Calculations on the reaction O-[C2H6ClSi]* + Hf(NMe2)4 → O-Hf(NMe2)3* + [C2H6ClSi]NMe2 (Hf(NMe2)4 = tetrakis(dimethylamido)hafnium) at a full inhibitor layer of dichlorodimethylsilane (bound by SiMe2Cl2 + H* → SiC2H6Cl* + HCl; 2.8 per nm²), less one molecule per cell, on a-SiO2 with an OH site density of 4.1 sites/nm² (supercell area of 1.45 nm²) with rev-vdW-DF2//r2SCAN+rVV10 (remark: not checked against measurements; one patch of a glass that a learned potential made; the slab has a lower form) yield a reaction energy (from the separated reactants to the adsorbed products) of -0.33 eV and a reaction energy (from the separated reactants to the separated products) of -0.65 eV.

With scalar-relativistic ωB97M-V, we obtain for the Mn + Ge system (two neutral atoms in free space) (lowest-energy state found, with respect to the isolated atoms) (remark: not checked against measurements) an interaction energy (2 Å apart) of -0.245 eV and an interaction energy (2.2 Å apart) of -1.005 eV.

Calculations on one Ar atom on free-standing pristine monolayer 1H-MoS2 with r2SCAN+rVV10 yield a zero-point correction to the energy relative to the free gas (at the transition state for passing through) of 0.060 eV.

Calculations on polar orthorhombic (Pca21) ZrO2 with Sc on 6.25% of the cation sites, compensating vacancies on 1.56% of the O sites and uncompensated vacancies on 1.56% of the O sites (stress-free, one quasi-random Zr30Sc2O62 cell, single domain, axis 1 the long one and 3 along the polarization as counted from fluorite) with DFT-LDA (remark: not checked against measurements) yield a piezoelectric constant d33 of -4.1 pm/V, a piezoelectric constant d31 of 0.7 pm/V, a piezoelectric constant d32 of -2.7 pm/V, a piezoelectric constant d15 of -1.0 pm/V, a piezoelectric constant d24 of 11.1 pm/V and a piezoelectric constant d33,f of a clamped film (along c) of -4.85 pm/V.

Calculations on CH2CHC(O)CHCCHC(ads) → CH2CHCO(ads) + CHCCHC(ads) on Rh(111) with harmonic transition-state theory on RPBE//rev-vdW-DF2 yield a log10 of the forward rate constant in s⁻¹ (200 °C) of 2.5, a log10 of the forward rate constant in s⁻¹ (300 °C) of 4.4, a log10 of the forward rate constant in s⁻¹ (400 °C) of 5.8 and a log10 of the backward rate constant in s⁻¹ (300 °C, per site at unit coverages) of 4.0.

With DD-r2SCAN, we obtain for the N interstitial (N_i) in 4H-carborundum (net spin moment: 0 μB for charge +1, 1 μB for charge 0) (remark: such values missed their lab check) a relaxation energy (charge +1, from the geometry of charge 0) of 0.45 eV, a Huang Rhys factor (charge +1, from the geometry of charge 0) of 5.6, an effective phonon energy (charge +1, along the +1/0 configuration coordinate) of 73 meV, a relaxation energy (charge 0, from the geometry of charge +1) of 0.49 eV, a Huang Rhys factor (charge 0, from the geometry of charge +1) of 5.8 and an effective phonon energy (charge 0, along the +1/0 configuration coordinate) of 78 meV.

Calculations on initially bare bixbyite Y2O3(111), after adsorbing 6.2 HCl per nm² (1.94 nm² cell) with r2SCAN+rVV10 (remark: a rebuilt layer, which a real surface needn't reach) yield a mean Bader charge before the modification (surface O bonded to 1 H of the added atoms) of -1.45 e, a mean Bader charge after the modification (surface O bonded to 1 H of the added atoms) of -1.37 e, a mean length of the intact back bonds to Y before the modification (surface O bonded to 1 H of the added atoms) of 2.199 Å and a mean length of the intact back bonds to Y after the modification (surface O bonded to 1 H of the added atoms) of 2.364 Å.

Calculations on the reaction of H3PO4 with Ga(OH)F(H2O)–OGa(OH)2(H2O) (model compound for Ga2O3) that cleaves the Ga–O linkage in aqueous solution (pathway with the entering group first bound to the metal, at 1 M etchant with 3 more explicit waters) with r2SCAN-D4/SMD//B3LYP-D4 (remark: this method missed its lab check; the metal has fewer neighbors than in many solids, so may react far more easily than its film; the metal may hold too few waters; ωB97M-V's barriers on metals are below measured ones; forms with a further bridge, which can be much lower, were left out) yield a Gibbs energy barrier at 25 °C (largest rise from the reactants or any minimum reached first) of 46.4 kJ/mol and a log10 of the Eyring rate per bond in s⁻¹ (25 °C, 1 mol/L of etchant) of 4.7.

Calculations on N(CH3)3 on Pt(111) with rev-vdW-DF2 yield a zero-point energy change on adsorption of 0.06 eV, a net Bader charge on the adsorbate of 0.28 e, a work function change on adsorption (one adsorbate per 1.29 nm²) of -1.16 eV and a highest harmonic wavenumber of the adsorbate of 3009 cm-1.

Calculations on the second transition state in the aqueous cleavage of the Si-O bond of SiF3-OAs(OH)2 (a cluster model of arsenic-doped oxide) by acid hydrolysis with H3O⁺ (3 further explicit waters, etchant at 1 mol/L, associative path; at this point: H transfer) with ωB97M-V/SMD//B3LYP-D4 yield a Si-O Wiberg bond order (bond to the leaving group) of 0.70, an intrinsic atomic orbital charge on the central Si of 2.01 e and an intrinsic atomic orbital charge on the leaving O of -0.96 e.

Calculations on electron-attachment-induced OH loss from gas-phase TeO(OH) giving TeO⁻ with B2GP-PLYP-D3(BJ)//ωB97X-D3(BJ) (remark: not checked against measurements) yield a thermochemical threshold energy at 0 K of 1.12 eV.

Calculations on polar Pca2₁ orthorhombic Hf0.5Zr0.5O2 ((001) film, -1% biaxial strain, Hf16Zr16O64 SQS cell, homogeneous polarization switching via the tetragonal phase) with r2SCAN+rVV10 (remark: this method missed its lab check; real films switch at far lower fields) yield an intrinsic coercive field from the path's steepest slope (forward) of 15.4 MV/cm and an intrinsic coercive field from the path's steepest slope (backward) of 15.4 MV/cm.

With r2SCAN on r2SCAN+rVV10 geometries, we obtain for the reaction Si-O + HCl → Si-Cl + H-O of one molecule with one Si-O bond in Si32P4O74 model of phosphosilicate glass with one phosphorus atom per eight silicon atoms (for one 1.63 Å Si–O bond chosen for its low-energy transition state, attacked Si coordinated by 4 O, leaving O by 2 Si, Si–O–Si angle 127°) (remark: not checked against measurements; the glass is a bond-switching model) an energy of the molecule beside the bond before it reacts (relative to the free gas and the empty glass) of -0.11 eV.

Calculations on a single sulfur atom adsorbed on a suspended GaS monolayer with dielectric-dependent range-separated hybrid r2SCAN (remark: the same atoms are lower as another defect; such values missed their lab check) yield a transition level above valence band (+1/0) of 0.71 eV, a transition level below conduction band (+1/0) of 3.59 eV, a transition level relative to the vacuum level (+1/0) of -6.63 eV, a transition level above valence band (0/-1) of 3.71 eV, a transition level below conduction band (0/-1) of 0.58 eV and a transition level relative to the vacuum level (0/-1) of -3.63 eV.

Calculations on the neutral Ti vacancy (VTi) in titanium disilicide (Fddd) (μ_Ti taken from the elemental phase) with r²SCAN (remark: not checked against measurements) yield a formation energy of 4.17 eV.

Calculations on the gas-phase dissociative electron attachment e⁻ + MoSCl → MoCl + S⁻ with ωB97M-V//ωB97X-D3(BJ) (remark: not checked against measurements; unsure, as CCSD(T) disagrees) yield a thermochemical threshold energy at 0 K of 2.12 eV.

Calculations on the etch step HBr(g) → Br (on 1 Cu) + H (on 1 O) (HBr splitting its H-Br bond, starting over Cu and O) on clean Cu2O(111) (in-plane cell area of 1.24 nm²) with r2SCAN+rVV10 (remark: the surface is metastable, as it has a lower form) yield a zero-point correction to the reaction energy (from the separated reactants to the product) of 0.15 eV.

Calculations on an intermediate of the gas-phase ligand exchange MoHCp(CO)3 + AlH3 → MoH2(CO)3 + AlH2Cp (singlet spin state, old bonds retained alongside the new) with ωB97M-V//ωB97X-D3(BJ) (remark: not checked against measurements) yield an enthalpy at 298 K relative to the separated reactants of -5.9 kJ/mol.

Calculations on the Ga self-interstitial (Ga_i) in indium gallium zinc oxide (P2/m) (Ga and Zn ordered in rows, charge +2, spin 1/2, about Cs symmetry, nucleus: In with 4 O at 2.07 to 2.12 Å, 2 Ga at 2.47 to 2.92 Å and 2 Zn at 2.89 Å, part of the defect and with the most spin) with PBEsol on HSE06 geometries (remark: this charge is never the stable one; the isotropic part lacks core polarization) yield an isotropic ¹¹⁵In hyperfine coupling a of 2608 MHz and an axial ¹¹⁵In hyperfine coupling b (A∥ = a + 2b) of 44.9 MHz.

With rev-vdW-DF2, we obtain for the band of the antisymmetric Hf-O stretch of O bonded to three Hf (mixed with the bend of OH bonded to two Hf; skeletal bend at Hf bonded to seven O; one mode per cell) at the reacting site after the step O-HfCl3* + H2O → O-HfCl2(OH)* + HCl (earlier: HfCl4 binds at O-H and loses Cl as HCl) on OH-covered monoclinic HfO2(-111) (2.3 terminal OH nm⁻², 2.3 bridging OH nm⁻²) (simulation cell of 1.3 nm²) (remark: the product may have lower forms) a mean length of the stretching bonds of 2.018 Å.

With r2SCAN+rVV10, we obtain for acetylacetone (enol) adsorbed on Ru(0001), with a full layer of H in fcc hollows (adsorbed without dissociation, 0.99/nm²) a shortest nonbonded distance from adsorbate H to surface Ru of 3.14 Å.

Calculations on the gas-phase dissociative electron attachment e⁻ + GaHF → GaH + F⁻ with CCSD(T)//ωB97X-D3(BJ) (remark: not checked against measurements) yield a thermochemical threshold energy at 0 K of 0.65 eV.

With r2SCAN+rVV10, we obtain for the etch step (*N)3Si(NH2) + HF(g) + H2O(g) → (*N)2SiF(NH2) + *NH + H2O(g) (HF breaking the Si-N back bond, with H2O as the proton's relay) on amorphous Si3N4 with 4.3 NH2 and 4.3 NH per nm² (at the Si that starts bonded to N at 1.72, N at 1.75, N at 1.77 and N at 1.77 Å, whose 1.77 Å bond breaks, 1.16 nm² cell) (remark: its edge-sharing tetrahedra may be unusually reactive; one patch of a glass that a learned potential made; one site of one small amorphous model; the surface is metastable, as it has a lower form) a length of the new Si-F bond in the product of 1.60 Å and a length of the new N-H bond in the product of 1.02 Å.

With HISS, we obtain for a C dangling bond (backed by three Si) near the interface of SiO2 on the polar faces of 4H-SiC (model 4) (1.0 Å into the 4H-SiC from interface 2, the C face, (000-1), of 4H-SiC against SiO2, Fermi level at the VBM of 4H-SiC, against H2 molecules) (remark: one site in one model; not checked against measurements) a formation energy from the H-passivated site (charge +1) of 2.36 eV, a formation energy from the H-passivated site (charge 0) of 2.19 eV and a formation energy from the H-passivated site (charge -1) of 4.29 eV.

Calculations on the reaction Al(N(CH3)2)I2* → Al(N(CH3)2)I* + I* on Al-terminated Al3Ti(110) with harmonic transition-state theory on optB88-vdW//rev-vdW-DF2 (remark: the same calculation in rev-vdW-DF2 missed its lab check on barriers) yield a log10 of the forward rate constant in s⁻¹ (200 °C) of 11.7, a log10 of the forward rate constant in s⁻¹ (300 °C) of 11.8, a log10 of the forward rate constant in s⁻¹ (400 °C) of 11.9, a log10 of the backward rate constant in s⁻¹ (300 °C, per site at unit coverages) of 11.7 and a log10 of the reaction probability per collision from the gas (300 °C) of 0.0.

With RPBE on rescaled rev-vdW-DF2 geometries, we obtain for P in place of one Si atom 3.1 Å below the Ni-terminated δ-Ni2Si(100) surface (axes b < a < c) (remark: the same calculation in rev-vdW-DF2 missed its lab check on pure metals; the clean slab may be magnetic) a substitution energy (P taken from gaseous PH3 minus 3/2 H2, Si returned to solid Si) of 0.40 eV.

Calculations on Ir(MeCp)(cod) adsorbed on Ir(111) (cod: 1,5-cyclooctadiene) with rev-vdW-DF2 yield a shortest bond from adsorbate C to surface Ir of 2.11 Å, a longest Ir-C bond length within the adsorbate of 2.35 Å, a longest C-C bond length within the adsorbate of 1.54 Å, a Ir-H bond length within the adsorbate of 1.94 Å and a C-H bond length within the adsorbate of 1.27 Å.

With r2SCAN + T-matrix and Boltzmann transport, we obtain for Mn on Ga's site in zinc-blende GaAs (F-43m) (charge -1, 5 unpaired electrons, no free-carrier scattering, 1e20 defects/cm³) (remark: this method missed its lab check on dopants that give free carriers; the defect's scattering is probably a little low; leaves out scattering by the defect's spin or reorientation) a lattice thermal conductivity at 300 K (free paths limited by boundaries to 20 nm) of 6.31 W/(m K), a lattice thermal conductivity at 300 K (free paths limited by boundaries to 100 nm) of 13.0 W/(m K) and a lattice thermal conductivity at 300 K (free paths limited by boundaries to 1000 nm) of 22.9 W/(m K).

Calculations on gaseous TeCl(NCO) (name: chloro(isocyanato)tellurium) with PBE0-D3(BJ)//ωB97X-D3(BJ) (remark: not checked against measurements) yield a vertical ionization energy of 8.67 eV, an adiabatic ionization energy of 8.56 eV, a vertical electron affinity of 0.97 eV, an adiabatic electron affinity of 2.68 eV and an anion vertical detachment energy of 3.75 eV.

Calculations on the gas-phase dissociation HfF2(NMe2)2⁻ → HfF(NMe2)2 + F⁻ with ωB97M-V//ωB97X-D3(BJ) (remark: not checked against measurements; the ion is at best metastable; a dipole-bound anion wouldn't show in this basis) yield a dissociation energy at 0 K of 3.49 eV.

Calculations on gaseous AlMe(tBu) (name: (tert-butyl)(methyl)aluminium) with binary-encounter-Bethe (BEB) theory on Hartree-Fock orbitals with an ωB97M-V threshold (remark: not checked against measurements) yield a total electron-impact ionization cross section at 50 eV of 16.9 Å², a total electron-impact ionization cross section at 70 eV of 17.5 Å², a total electron-impact ionization cross section at 100 eV of 16.7 Å², a total electron-impact ionization cross section at 200 eV of 12.8 Å², a total electron-impact ionization cross section at 500 eV of 7.35 Å² and a total electron-impact ionization cross section at 1000 eV of 4.41 Å².

With binary-encounter-Bethe (BEB) theory on Hartree-Fock orbitals with an ωB97M-V threshold, we obtain for gaseous ZrCl (name: zirconium monochloride) (remark: not checked against measurements; Hartree-Fock's electronic state may differ from DFT's; a ground state's spin is unsure) an electron-impact ionization rate coefficient (Maxwellian electrons, kT = 2 eV) of 1.5e-15 m³/s, an electron-impact ionization rate coefficient (Maxwellian electrons, kT = 3 eV) of 6.8e-15 m³/s, an electron-impact ionization rate coefficient (Maxwellian electrons, kT = 5 eV) of 2.8e-14 m³/s and an electron-impact ionization rate coefficient (Maxwellian electrons, kT = 10 eV) of 9.7e-14 m³/s.